| Crystal | Space group | System | Functional | Remark | Result |
|---|---|---|---|---|---|
| LiTi$_2$C | R-3m | - | PBEsol+DMFT | - | largest long-lived d-shell local moment in the paramagnetic state 0.146 Bohr magnetons; largest instantaneous d-shell magnetic moment 1.577 Bohr magnetons; quasiparticle mass enhancement 1.139 |
| Pt$_2$Cu$_2$Mn | R-3m | - | PBEsol+DMFT | not the ground state | largest long-lived d-shell local moment in the paramagnetic state 3.660 Bohr magnetons; largest instantaneous d-shell magnetic moment 3.795 Bohr magnetons |
| SrRhO$_6$I | P312 | - | PBEsol+DMFT | - | largest long-lived d-shell local moment in the paramagnetic state 0.000 Bohr magnetons; largest instantaneous d-shell magnetic moment 1.032 Bohr magnetons |
| Fe$_6$GaTl | P4/mmm | -1.5% equibiaxial strain in (001) | PBEsol+DMFT | - | largest long-lived d-shell local moment in the paramagnetic state 1.865 Bohr magnetons; largest instantaneous d-shell magnetic moment 2.352 Bohr magnetons |
| CoPt | P-3m1 | - | PBEsol+DMFT | - | largest long-lived d-shell local moment in the paramagnetic state 1.223 Bohr magnetons; largest instantaneous d-shell magnetic moment 1.775 Bohr magnetons; quasiparticle mass enhancement 2.631 |
| MnPt$_3$Ni$_4$ | P4/mmm | +0.5% equibiaxial strain in (001) | PBEsol+DMFT | not the ground state | largest long-lived d-shell local moment in the paramagnetic state 3.470 Bohr magnetons; largest instantaneous d-shell magnetic moment 3.641 Bohr magnetons |
| Rh$_2$AlIn | P-3m1 | - | PBEsol+DMFT | - | largest long-lived d-shell local moment in the paramagnetic state 0.105 Bohr magnetons; largest instantaneous d-shell magnetic moment 1.135 Bohr magnetons; quasiparticle mass enhancement 1.110 |
| HfTiCoIn | P4mm | - | PBEsol+DMFT | - | largest long-lived d-shell local moment in the paramagnetic state 0.441 Bohr magnetons; largest instantaneous d-shell magnetic moment 1.648 Bohr magnetons; quasiparticle mass enhancement 1.375 |
| ReMn$_2$Ga | Fm-3m | - | PBEsol+DMFT | - | largest long-lived d-shell local moment in the paramagnetic state 0.300 Bohr magnetons; largest instantaneous d-shell magnetic moment 1.968 Bohr magnetons; quasiparticle mass enhancement 1.390 |
| Ti$_4$C$_3$Sn | R-3m | - | PBEsol+DMFT | - | largest long-lived d-shell local moment in the paramagnetic state 0.096 Bohr magnetons; largest instantaneous d-shell magnetic moment 1.549 Bohr magnetons; quasiparticle mass enhancement 1.106 |
| MnCo$_2$Ga$_3$ | P4/mmm | under 12 GPa | PBEsol+DMFT | - | largest long-lived d-shell local moment in the paramagnetic state 2.039 Bohr magnetons; largest instantaneous d-shell magnetic moment 2.635 Bohr magnetons |
| NbZrN2 | P-6m2 | - | PBEsol+DMFT | - | largest long-lived d-shell local moment in the paramagnetic state 0.048 Bohr magnetons; largest instantaneous d-shell magnetic moment 1.575 Bohr magnetons; quasiparticle mass enhancement 1.022 |
| Mn$_2$Pd$_3$Al | P4mm | - | PBEsol+DMFT | - | largest long-lived d-shell local moment in the paramagnetic state 3.918 Bohr magnetons; largest instantaneous d-shell magnetic moment 4.006 Bohr magnetons |
| Sr$_2$Mn$_2$CP$_2$ | C2/m | - | PBEsol+DMFT | - | largest long-lived d-shell local moment in the paramagnetic state 0.494 Bohr magnetons; largest instantaneous d-shell magnetic moment 1.986 Bohr magnetons; quasiparticle mass enhancement 1.432 |
| HfCoGa2 | Cmcm | - | PBEsol+DMFT | - | largest long-lived d-shell local moment in the paramagnetic state 0.131 Bohr magnetons; largest instantaneous d-shell magnetic moment 1.396 Bohr magnetons; quasiparticle mass enhancement 1.204 |
| Mg4HfZrFe2Rh8 | I4/mmm | - | PBEsol+DMFT | - | largest long-lived d-shell local moment in the paramagnetic state 2.988 Bohr magnetons; largest instantaneous d-shell magnetic moment 3.112 Bohr magnetons |
| Ti$_3$Au$_5$ | P4/mmm | - | PBEsol+DMFT | - | largest long-lived d-shell local moment in the paramagnetic state 0.437 Bohr magnetons; largest instantaneous d-shell magnetic moment 1.700 Bohr magnetons; quasiparticle mass enhancement 1.410 |
| Mn$_2$Al$_3$Ga$_3$ | C222 | +2.4% equibiaxial strain in (001) | PBEsol+DMFT | - | largest long-lived d-shell local moment in the paramagnetic state 1.983 Bohr magnetons; largest instantaneous d-shell magnetic moment 2.600 Bohr magnetons |
| V$_2$Cu$_3$Ni$_3$ | Pmmm | +1.2% axial strain in the [010] direction | PBEsol+DMFT | - | largest long-lived d-shell local moment in the paramagnetic state 2.069 Bohr magnetons; largest instantaneous d-shell magnetic moment 2.641 Bohr magnetons |
| LuVAsO | Pmma | - | PBEsol+DMFT | - | largest long-lived d-shell local moment in the paramagnetic state 2.853 Bohr magnetons; largest instantaneous d-shell magnetic moment 3.031 Bohr magnetons |
| FeZrF$_6$ | P4/mmm | ordered P4/mmm structure with 67% unlike-atom pairs | PBEsol+DMFT | - | largest long-lived d-shell local moment in the paramagnetic state 3.920 Bohr magnetons; largest instantaneous d-shell magnetic moment 3.931 Bohr magnetons |
| monostrontium ruthenate (SrRuO$_3$) | P6$_3$mc | under 15 GPa | PBEsol+DMFT | - | largest long-lived d-shell local moment in the paramagnetic state 0.628 Bohr magnetons; largest instantaneous d-shell magnetic moment 1.605 Bohr magnetons; quasiparticle mass enhancement 1.740 |
| AgCu$_2$O$_4$ | P-1 | ordered P-1 structure with 67% unlike-atom pairs | PBEsol+DMFT | - | largest long-lived d-shell local moment in the paramagnetic state 0.214 Bohr magnetons; largest instantaneous d-shell magnetic moment 0.837 Bohr magnetons; quasiparticle mass enhancement 1.572 |
| half-Heusler TiPtGe | - | +3.6% shear, axes [001] and [110] | PBEsol+DMFT | - | largest long-lived d-shell local moment in the paramagnetic state 0.000 Bohr magnetons; largest instantaneous d-shell magnetic moment 1.573 Bohr magnetons |